When InMnAgS3 (P1) is calculated with HSE06, the maximum atom-resolved spin moment is 4.437 μB.
When Mg4Cd2S3Se3 (P3m1) is calculated with PBEsol (remark: without LO-TO splitting), the maximum zone-center phonon frequency (no LO-TO splitting) is 371 cm⁻¹.
When NiCo3Ta2 (R-3m) is calculated with SevenNet-l3i5 (machine-learned potential), the volume is 12.7 Å^3/atom.
We ran r2SCAN on SnAg3 (Pm-3m) and found that its DOS within ~0.4 eV of EF is 0.316 states/eV per atom and its highest phonon frequency at q = 0 for the cell used in the calculation is 148.1 cm⁻¹.
We ran PBEsol on CuAgAu2 (P4/mmm) and found that its formation energy from the elements is -0.06 eV/atom.
When Ba3SrC8 (C2) (+5.4% shear strain between [100] and [010]) is calculated with PBEsol (remark: without LO-TO splitting), the maximum zone-center phonon frequency (no LO-TO splitting) is 1866 cm⁻¹.
When Na2CsSb (Fm-3m) is calculated with HSE06, the unit-cell parameter a is 8.069 Å, the calculated density is 3.801 g/cc and the mean nearest-neighbor separation is 3.494 Å.
When Pb5S2Se2Te (R3m) (+2% uniaxial strain along [0001]) is calculated with r2SCAN, the volume is 29.5 Å^3/atom.
We ran LDA on Pt2ZrS4Te2 (P3m1) (remark: doubtful: it includes the strain energy of another functional's geometry) and found that its formation energy from the elements is -0.68 eV/atom.
We ran HSE06 on BiAgMg (P63mc) and found that its compression modulus is 54 GPa.
When Li2SiS3 (Cmc21) (at 4 GPa) is calculated with r²SCAN+D3(BJ), the static dielectric constant κ is 6.3.
When Al2Ga3YN6 (P-4m2) is calculated with r2SCAN, the calculated minimum direct band gap is 2.156 eV.